Calculated properties

crystal	space group	case	functional	remark	result
cobalt disilicide (CoSi2)	Fm-3m	tungsten dopant on a cobalt site, rich limits from the elemental reference phases or the onset of spontaneous vacancy formation, neglecting secondary compound phases	RPBE on r2SCAN geometries	not checked against measurements	dissolution energy of W from bulk W (Co-rich) 3.11 eV; dissolution energy of W from bulk W (Si-rich) 1.87 eV
interstitial Ni solute atom in hydrogenated amorphous silicon carbonitride SiCN:H (39% H)	-	charge state +1, EF at midgap, averaged over the lowest-energy site of each cell	PBEsol on r2SCAN geometries	not checked against measurements; the glass is a bond-switching model; the glass settled further in some cells	solution energy with respect to elemental bulk Ni 2.38 eV; solution energy relative to a free Ni atom -3.08 eV